Calculated properties

r2SCAN predicts that diffusion of Ge in bulk bcc Mo (remark: this method missed its lab check) has a migration barrier of the pair of substitutional Ge and a vacancy on Mo sites of 1.52 eV.